{"compound": "indium gallium zinc oxide", "space_group": "P2/m, #10", "system": "N_O-N_O pair, Ga and Zn ordered in rows, charge +1, Ci but nearly C2h symmetry, local vibrational mode: the 3rd highest of 3 found about its light atoms", "method": "PBEsol at r2SCAN's lattice", "remark": "its lab check passed, but had no case like this; the defect has a further local mode, which wasn't calculated", "harmonic wavenumber [cm-1]": 722}
{"compound": "aluminum interstitial in amorphous Si2N2O", "system": "averaged over cells with only the lowest-energy site of each counted", "method": "DD-PBE0 on r2SCAN geometries", "remark": "not checked against measurements; a learned potential made the glass; charge or spin leaves the guest in some cells; the guest binds to a flaw of the glass in some cells", "transition level above valence band (+1/0) [eV]": 3.47}
{"compound": "bare W(110) slab", "system": "reaction MoO2Cl2 → MoO2Cl* + Cl* at a full inhibitor layer of pyridine (bound by pyridine → C5H4N* + ½ H2; 4.7 per nm²), cell footprint 1.48 nm², gas pressure set to 10 Pa", "method": "transition-state theory on rev-vdW-DF2//r2SCAN+rVV10", "remark": "not checked against measurements; from a constrained structure, not a true saddle; the adsorbed precursor is ionized, so this holds only at about one per cell; the inhibitors move aside, over an unknown barrier; the top may be a constrained point on the way into the layer; with estimated vibrations", "log10 of the rate constant of the reaction from the adsorbed state in s⁻¹ (400 °C)": 3.0}
{"compound": "encounter complex of Ru(CO)4 and SiH2Cl2 en route to the oxidative-addition product Ru(SiH2Cl)Cl(CO)4 in the gas phase", "system": "multiplicity: singlet", "method": "PW6B95-D3(BJ)//ωB97X-D3(BJ)", "remark": "not checked against measurements", "enthalpy at 298 K relative to the separated reactants [kJ/mol]": -24.6}
{"compound": "gas-phase dissociative ionization e⁻ + Zn(OH)(iPr-amd) → Zn(OH) + iPr-amd⁺ (rearranged) + 2 e⁻", "system": "iPr-amd: N,N'-diisopropylacetamidinato", "method": "PBE0-D3(BJ)//ωB97X-D3(BJ)", "remark": "not checked against measurements", "thermochemical threshold energy at 0 K [eV]": 9.19}
{"compound": "rupture of the Si–N linkage upon H2F3⁻ attack on Si(NH2)3–N(SiH3)2 (a molecular model of silicon nitride) in aqueous media", "system": "3 extra explicit H2O, [etchant] = 1 M, associative pathway", "method": "LC-ωPBE-D3(BJ)/SMD//B3LYP-D4", "remark": "this method missed its lab check; in ωB97M-V/SMD it lies below a neighboring minimum, so is no barrier from that side", "Gibbs energy of the second transition state relative to the separated reactants (H transfer, 25 °C) [kJ/mol]": 0.4}
{"compound": "Ru(0001) surface with a 1/4 ML p(2×2) oxygen adlayer in hcp hollow sites", "system": "B atom (in BCl2; bonded to 2 Cl, and to O of the surface) of reacted BCl3 (split into BCl2 (on O and Ru) and Cl (on Ru)), adsorbed at an areal density of 0.99/nm²", "method": "r2SCAN ΔSCF on r2SCAN+rVV10 geometries", "remark": "not checked against measurements; other products may be lower", "core-level B 1s binding-energy shift (relative to B bonded to 3 Cl in gaseous BCl3, after adding the adsorbate-free surface's work function) [eV]": -3.35, "initial-state part of the B 1s shift (relative to B bonded to 3 Cl in gaseous BCl3, after adding the adsorbate-free surface's work function) [eV]": -1.02, "final-state (screening) part of the B 1s shift (relative to B bonded to 3 Cl in gaseous BCl3, after adding the adsorbate-free surface's work function) [eV]": -2.33}
{"compound": "gas-phase reaction ZrCl3(NHEt) → ZrCl3(NH2) + C2H4", "method": "transition-state theory on CCSD(T)//PBE0-D3(BJ)", "remark": "not checked against measurements", "log10 of the high-pressure rate constant in s⁻¹ (200 °C)": -20.7, "log10 of the high-pressure rate constant in s⁻¹ (300 °C)": -14.6, "log10 of the high-pressure rate constant in s⁻¹ (400 °C)": -10.4}
{"compound": "gas-phase reaction Cu(hfac)(PMe3) → Cu(hfac) + PMe3", "system": "hfac: hexafluoroacetylacetonato", "method": "r2SCAN-D4//PBE0-D3(BJ)", "remark": "this method missed its lab check", "bond dissociation enthalpy at 298 K [kJ/mol]": 220.9}
{"compound": "Mo(110) (clean surface)", "system": "surface Mo atom (bonded to 10 Mo, and to O of the adsorbate; 0.2 Å above the adsorbate-free surface's top heavy atom) beside intact adsorbed benzaldehyde, adsorbed at an areal density of 0.89/nm²", "method": "r2SCAN+rVV10", "shortest bond length Mo-Mo [Å]": 2.69, "longest bond length Mo-Mo [Å]": 3.23, "bond length Mo-O (to the adsorbate) [Å]": 1.98}
{"compound": "N on O's site in amorphous Ga-Zn oxide (Ga:Zn = 1:5)", "system": "at an O site originally bonded to Zn at 1.89 Å, Zn at 1.94 Å, Zn at 1.96 Å, Zn at 2.19 Å", "method": "r2SCAN", "remark": "a learned potential made the glass; not checked against measurements, and a related check on crystals missed; a single hole may be bound too weakly; one site in one model", "transition level below conduction band (+1/0) [eV]": 0.82, "transition level below conduction band (0/-1) [eV]": 0.45, "transition level above valence band (+1/0) [eV]": 0.56, "transition level above valence band (0/-1) [eV]": 0.93}
{"compound": "isolated Sn atom on a suspended pristine GaSe monolayer", "method": "HSE06+rVV10 on r2SCAN+rVV10 geometries", "remark": "the same calculation in r2SCAN+rVV10 missed its lab check", "binding energy (at its deepest site, against the free atom, positive if bound) [eV]": 0.84}
{"compound": "layered hexagonal (held flat) GaN with Sc on 16.7% of the cation sites", "system": "clamped to the wurtzite phase's (0001) plane at -3% biaxial strain, one quasi-random Ga40Sc8N48 cell", "method": "r2SCAN+rVV10", "effective coordination number of Ga": 3.2, "mean bond length of Ga [Å]": 1.847, "effective coordination number of Sc": 4.0, "mean bond length of Sc [Å]": 2.056, "effective coordination number of N": 3.1, "mean bond length of N [Å]": 1.869}
{"compound": "α-AlF3(01-12) at its fivefold site", "system": "reaction Al* + 3 F* + Hhfac(g) → Al vacancy + AlF2(hfac)(g) + HF(g) at a top Al atom (originally bonded to 5 F), 1.92 nm² cell", "method": "rev-vdW-DF2//r2SCAN+rVV10", "remark": "r2SCAN+rVV10 missed its lab check on which materials etch", "overall reaction energy per atom removed [eV]": 3.95}
{"compound": "c-indium sesquioxide", "system": "Al_In-C_O pair, charge +2, C1 symmetry, local vibrational mode: the highest of 7", "method": "r2SCAN", "remark": "the structure may be metastable in r2SCAN", "share of the mode's kinetic energy (on the defect's C)": 0.62, "share of the mode's kinetic energy (on an O 1.28 Å from the defect's C, the higher in share of 2 such)": 0.19, "share of the mode's kinetic energy (on an O 1.28 Å from the defect's C, the lower in share of 2 such)": 0.18, "angle of the motion from a ⟨100⟩ direction (for the defect's C) [degrees]": 9}
{"compound": "a shorted capacitor of wurtzite Al0.67Sc0.33N (0001) between Pt(001) electrodes", "system": "8 cation planes thick, ordered alloy with zigzag chains of the rarer cation, fcc Pt strained to fit the film, abrupt single-domain model", "method": "PBEsol with a finer k-mesh on r2SCAN+rVV10 geometries", "remark": "the same calculation in r2SCAN+rVV10 missed its lab check; the electrode is strained by up to 5.8%; includes any change in the interface's bonding", "change in the electron barrier on polarization switching (pointing away from the electrode minus toward it) [eV]": -0.20}